First-principles data

## GaAlSb2 in P-4m2, Zr substitutional on Al, atomically ordered alloy
DD-RSH-CAM results
nearest-neighbour Zr–Sb distance, charge state +1: 2.78 Å
displacement of Zr from the lattice site in charge state +1: 0.05 Å
nearest-neighbour Zr–Sb distance, charge state 0: 2.81 Å
displacement of Zr from the lattice site in charge state 0: 0.05 Å